- (113) Al2Ga6ZnTi2Hf surface [Pmmm], slab: large: BEEF-vdW, on RPBE's structures E_ads(H) from BEEF-vdW -0.32 eV, E_ads(N) from BEEF-vdW -0.90 eV, difference in adsorption energies ΔE_ads(H) − ΔE_ads(N) at the BEEF-vdW level 0.58 eV
- (10-11) NbN surface [P-62m], slab: large: BEEF-vdW, on RPBE's structures E_ads(H) from BEEF-vdW -0.72 eV, E_ads(N) from BEEF-vdW -0.90 eV, difference in adsorption energies ΔE_ads(H) − ΔE_ads(N) at the BEEF-vdW level 0.18 eV
- (100) Ga2Co surface [P4/mmm], slab: large: BEEF-vdW, on RPBE's structures E_ads(H) from BEEF-vdW 0.01 eV, E_ads(S) from BEEF-vdW -1.31 eV, difference in adsorption energies ΔE_ads(H) − ΔE_ads(S) at the BEEF-vdW level 1.32 eV
- (11-21) hexagonal Pd2Ge surface [P-62m], slab: large: BEEF-vdW, on RPBE's structures E_ads(H) from BEEF-vdW -0.22 eV, E_ads(S) from BEEF-vdW -0.94 eV, difference in adsorption energies ΔE_ads(H) − ΔE_ads(S) at the BEEF-vdW level 0.72 eV
- (100) RhNi7As7Se8S surface [P1]: BEEF-vdW, on RPBE's structures E_ads(H) from BEEF-vdW -0.09 eV
- (100) Ti2CN surface [I41/amd]: BEEF-vdW, on RPBE's structures E_ads(H) from BEEF-vdW 0.09 eV
- (010) GaNi4Ca surface [Cmmm], slab: large: BEEF-vdW, on RPBE's structures E_ads(H) from BEEF-vdW -0.39 eV, E_ads(N) from BEEF-vdW -0.54 eV, difference in adsorption energies ΔE_ads(H) − ΔE_ads(N) at the BEEF-vdW level 0.15 eV
- (111) fluorite-type Al2Pt surface [Fm-3m]: BEEF-vdW, on RPBE's structures E_ads(H) from BEEF-vdW 0.00 eV, CO adsorption energy (BEEF-vdW) -0.43 eV, difference in adsorption energies (H minus CO) at the BEEF-vdW level 0.42 eV
- (001) Nb10O23 surface [P-1], slab: large: BEEF-vdW, on RPBE's structures E_ads(H) from BEEF-vdW 0.91 eV
- Th4CN3 [R-3m], (01-18) surface, slab: large: BEEF-vdW, on RPBE's structures E_ads(H) from BEEF-vdW -0.48 eV, E_ads(N) from BEEF-vdW -1.43 eV, difference in adsorption energies ΔE_ads(H) − ΔE_ads(N) at the BEEF-vdW level 0.95 eV
- (100) V2AlO4 surface [Fd-3m], slab: large: BEEF-vdW, on RPBE's structures E_ads(H) from BEEF-vdW -0.62 eV
- Nb7O8 [Cmmm], (010) surface, slab: large: BEEF-vdW, on RPBE's structures E_ads(H) from BEEF-vdW 0.25 eV
- (01-18) TaTi3C4 surface [R-3m], slab: large: BEEF-vdW, on RPBE's structures E_ads(H) from BEEF-vdW -0.30 eV
- (0001) Al2Ti2N surface [P-3m1], slab: large: BEEF-vdW, on RPBE's structures E_ads(H) from BEEF-vdW -0.18 eV, E_ads(N) from BEEF-vdW -1.91 eV, difference in adsorption energies ΔE_ads(H) − ΔE_ads(N) at the BEEF-vdW level 1.73 eV
- (100) Pd2B surface [Pa-3]: BEEF-vdW, on RPBE's structures E_ads(H) from BEEF-vdW -0.17 eV, E_ads(S) from BEEF-vdW -1.32 eV, difference in adsorption energies ΔE_ads(H) − ΔE_ads(S) at the BEEF-vdW level 1.15 eV
- PdBi [P63/mmc], (11-22) surface, slab: large: BEEF-vdW, on RPBE's structures E_ads(H) from BEEF-vdW 0.27 eV, CO adsorption energy (BEEF-vdW) -0.78 eV, difference in adsorption energies (H minus CO) at the BEEF-vdW level 1.05 eV
- (001) Pd2Ru2Zr2Hf surface [I4/mmm], slab: large: BEEF-vdW, on RPBE's structures E_ads(H) from BEEF-vdW -0.06 eV, OH adsorption energy (BEEF-vdW) -0.39 eV, difference in adsorption energies (H minus OH) at the BEEF-vdW level 0.33 eV
- (110) GaVGe surface [Fdd2], slab: large: BEEF-vdW, on RPBE's structures E_ads(H) from BEEF-vdW -0.32 eV, E_ads(N) from BEEF-vdW -1.03 eV, difference in adsorption energies ΔE_ads(H) − ΔE_ads(N) at the BEEF-vdW level 0.71 eV
- (001) AlCd2Ti3 surface [P4mm], slab: large: BEEF-vdW, on RPBE's structures E_ads(H) from BEEF-vdW -0.34 eV, E_ads(N) from BEEF-vdW -0.75 eV, difference in adsorption energies ΔE_ads(H) − ΔE_ads(N) at the BEEF-vdW level 0.41 eV
- Cu3AsTe4 [P63mc], (11-20) surface, slab: large: BEEF-vdW, on RPBE's structures E_ads(H) from BEEF-vdW 0.16 eV, CO adsorption energy (BEEF-vdW) -0.46 eV, difference in adsorption energies (H minus CO) at the BEEF-vdW level 0.62 eV
- (100) Np4CN3 surface [Pm-3m], slab: large: BEEF-vdW, on RPBE's structures E_ads(H) from BEEF-vdW 0.20 eV, E_ads(N) from BEEF-vdW -1.56 eV, difference in adsorption energies ΔE_ads(H) − ΔE_ads(N) at the BEEF-vdW level 1.76 eV
- (01-12) Ga2Cu3Pd surface [P-3m1], slab: large: BEEF-vdW, on RPBE's structures E_ads(H) from BEEF-vdW 0.00 eV, CO adsorption energy (BEEF-vdW) -0.63 eV, difference in adsorption energies (H minus CO) at the BEEF-vdW level 0.63 eV
- (112) AuCuTi2Si2 surface [Immm]: BEEF-vdW, on RPBE's structures E_ads(H) from BEEF-vdW -0.11 eV
- (101) Ti3S4 surface [C2/m], slab: large: BEEF-vdW, on RPBE's structures E_ads(H) from BEEF-vdW 0.64 eV